Computed values

Crystal; Space group; Case; Theory; Mean density of states in a window of roughly ±0.4 eV centred on E_F [states/eV per atom]
6H-barium ruthenate; No. 194; -; r2SCAN+rVV10; 0.633
Sr2ZnGa4Ge3; P-4m2; neutral Zn-on-Ge antisite (5-fold site), 30-atom cell; DFT (r2SCAN); 0.292
Al1 C2 W1; No. 156; neutral Al_C defect (next to 1 Al and 3 W), 36-atom supercell; DFT (r2SCAN); 0.314
IrRh2In3; Cmmm; -; r2SCAN+SOC; 0.340